First-principles data

r²SCAN+U run on Ca₅Co₂Sc₂O₁₂ in C2 finished: bulk elastic modulus = 116 GPa
r2SCAN meta-GGA run on Ca₂AlSbO₆ in P2₁/c finished: bulk elastic modulus = 183 GPa
r²SCAN+U run on Hg2CoMoO6 in P-1 finished: bulk elastic modulus = 33 GPa
r²SCAN+rVV10 run on Li₂Ag₄PbBr₈ in C2/m finished: bulk elastic modulus = 34 GPa
r2SCAN meta-GGA run on TaNbZn₄Ga₂ in P4/mmm finished: bulk elastic modulus = 144 GPa
r2SCAN meta-GGA run on C15 LaMg2 in Fd-3m finished: bulk elastic modulus = 37 GPa
r²SCAN+U run on BiCoTeO6 in P-31c finished: bulk elastic modulus = 160 GPa
r2SCAN meta-GGA run on K₂Ba₃Ta₂W₂O₁₅ in P-3m1 finished: bulk elastic modulus = 87 GPa